- Y6IrRhO14 in C2: PBEsol+DMFT largest lasting moment of a d shell in the paramagnet 0.042 μB, largest instantaneous moment of a d shell 1.137 μB, mass enhancement of the quasiparticles 1.002
- VPt8, (110) film, about 12 Å thick, with Au for the outermost Pt: PBEsol+DMFT largest lasting moment of a d shell in the paramagnet 0.610 μB, largest instantaneous moment of a d shell 1.954 μB, mass enhancement of the quasiparticles 1.172
- Zr6CoAs2 in P31m, neutral point defect Vac_Zr (13-fold site), 27-atom cell: PBEsol+DMFT largest lasting moment of a d shell in the paramagnet 0.139 μB, largest instantaneous moment of a d shell 1.469 μB
- Na2PbMnBr6 in R3: PBEsol+DMFT largest lasting moment of a d shell in the paramagnet 4.870 μB, largest instantaneous moment of a d shell 4.883 μB
- Fe5B2Si in Fmmm: PBEsol+DMFT largest lasting moment of a d shell in the paramagnet 0.869 μB, largest instantaneous moment of a d shell 1.906 μB
- Ta10Nb3 in P-1, (010) surface, 5.4 Å film: PBEsol+DMFT largest lasting moment of a d shell in the paramagnet 0.153 μB, largest instantaneous moment of a d shell 1.753 μB, mass enhancement of the quasiparticles 1.024
- Cr4FeIr4 in Imm2: PBEsol+DMFT largest lasting moment of a d shell in the paramagnet 0.730 μB, largest instantaneous moment of a d shell 2.154 μB, mass enhancement of the quasiparticles 1.517
- MoCr3Rh4(100) slab in I4/mmm, 5.6 Å film: PBEsol+DMFT (remark: not the ground state) largest lasting moment of a d shell in the paramagnet 3.811 μB, largest instantaneous moment of a d shell 4.004 μB
- TiCl2 (titanium(II) chloride) in Fmm2, isolated sheet, 1 layer: PBEsol+DMFT largest lasting moment of a d shell in the paramagnet 0.000 μB, largest instantaneous moment of a d shell 1.546 μB
- NaFeP(101) slab in P4/nmm, 16.4 Å film: PBEsol+DMFT largest lasting moment of a d shell in the paramagnet 1.409 μB, largest instantaneous moment of a d shell 2.050 μB, mass enhancement of the quasiparticles 2.623
- cubic potassium lanthanum ruthenium oxide (K2LaRuO6) in Fm-3m, Rb on the K site, site fraction 1/6: PBEsol+DMFT largest lasting moment of a d shell in the paramagnet 0.515 μB, largest instantaneous moment of a d shell 1.761 μB
- TiTaSn, (001)-oriented slab, about 7 Å thick, with Al for the outermost Sn: PBEsol+DMFT largest lasting moment of a d shell in the paramagnet 0.365 μB, largest instantaneous moment of a d shell 1.685 μB, mass enhancement of the quasiparticles 1.172
- CoPt2Cu(100) slab in I4/mmm, 3.8 Å film: PBEsol+DMFT largest lasting moment of a d shell in the paramagnet 1.875 μB, largest instantaneous moment of a d shell 2.034 μB
- Pt2Pd2Sn, (100) film, about 9 Å thick ({100} on the underlying tetragonal axes): PBEsol+DMFT largest lasting moment of a d shell in the paramagnet 0.042 μB, largest instantaneous moment of a d shell 0.727 μB, mass enhancement of the quasiparticles 1.032
- MgCr2Te4 in I4_1/amd, point defect Co_Cr, 1 in 8: PBEsol+DMFT largest lasting moment of a d shell in the paramagnet 3.370 μB, largest instantaneous moment of a d shell 3.568 μB
- Pb2FeTaO6 (lead ferrotantalate) in I4/m, (100) face, 8.4 Å film: PBEsol+DMFT (remark: not the ground state) largest lasting moment of a d shell in the paramagnet 4.715 μB, largest instantaneous moment of a d shell 4.742 μB
- Co3Ni4 in I4/mmm, point defect Zn_Co (next to 4 Co and 8 Ni), 16.7% Zn: PBEsol+DMFT largest lasting moment of a d shell in the paramagnet 1.282 μB, largest instantaneous moment of a d shell 1.697 μB
- Ir2NiO6 in P42/mnm, (100) surface, 6.6 Å film: PBEsol+DMFT largest lasting moment of a d shell in the paramagnet 1.563 μB, largest instantaneous moment of a d shell 1.753 μB
- InCrO2 in R-3m, point defect Co_Cr, 1 in 7: PBEsol+DMFT largest lasting moment of a d shell in the paramagnet 2.919 μB, largest instantaneous moment of a d shell 3.064 μB
- Ni7Cu2 in P-62m: PBEsol+DMFT largest lasting moment of a d shell in the paramagnet 0.340 μB, largest instantaneous moment of a d shell 1.040 μB
- GeAs2Te4 in R-3m, point defect Ru_Ge, 1 in 4: PBEsol+DMFT largest lasting moment of a d shell in the paramagnet 0.018 μB, largest instantaneous moment of a d shell 1.246 μB
- Mn3Cr3Fe5Si5 in R3m: PBEsol+DMFT largest lasting moment of a d shell in the paramagnet 2.278 μB, largest instantaneous moment of a d shell 2.742 μB
- stannite copper cadmium tin selenide in I-42m, point defect Cr_Sn, 1 in 4: PBEsol+DMFT largest lasting moment of a d shell in the paramagnet 3.242 μB, largest instantaneous moment of a d shell 3.521 μB
- Co2Pd3 in R-3m, neutral point defect Vac_Pd (next to 3 Co and 9 Pd), 35-atom cell: PBEsol+DMFT largest lasting moment of a d shell in the paramagnet 1.572 μB, largest instantaneous moment of a d shell 1.903 μB